Computed values

Within rSCAN, Ag2AsS4Tl (100) (I222) (10.0 Å thick film) (remark: doubtful: the cells may differ in a second way, such as a distortion that only some of them made, so their differences needn't come from the stated change) is found to have an electron affinity of 4.2 eV.

Ag2S6Sc2Sn (010) (C2/m) (16.7 Å thick film) was studied in r²SCAN, where its electron affinity equals 4.3 eV.